| formula | system | method | remark | infrared intensity (per cell, field normal to the surface) [km/mol] |
|---|---|---|---|---|
| (101) surface of α-cristobalite SiO2 with 4.9 Q³ silanols/nm² | band of the O-H stretch of weakly hydrogen-bonded OH bonded to Si (the 3rd highest in wavenumber of 3 such; one mode per cell) at the reacting site after the step Hf-O-H* + TiCl4 → Hf-O-TiCl3* + HCl (earlier: HfCl4 binds at O-H and loses Cl as HCl, then H2O replaces the grafted group's Cl with OH, releasing HCl (three times)), 1.6 nm² supercell | rev-vdW-DF2 | not checked against measurements; the product may have lower forms | 210 |